First-principles data

We ran r2SCAN+D3(BJ)-ATM on a neutral Sb monovacancy (V_Sb) in La₅Ir₂Sb (space group Fmmm, orthorhombic) (32-atom cell, from the pure elements) and found that its defect formation energy is 3.86 eV.
When a neutral W-on-Ni antisite (W_Ni) in WMoRuNi (space group Pmmm, orthorhombic) (32-atom cell) is calculated with N12, the density of states within about 0.4 eV of the Fermi level is 0.752 states/eV per atom.
We ran r2SCAN+rVV10 on the (10-10) surface plane of Ni₂Cu₇ (space group P-31m, trigonal) (3.7 Å film) and found that its net moment is 0.14 μB per atom.
We ran DFT-r2SCAN on Mg₂Zn₄S₅N (space group Pc, monoclinic) (far pair) and found that its shortest distance between the two N atoms is 6.357 Å.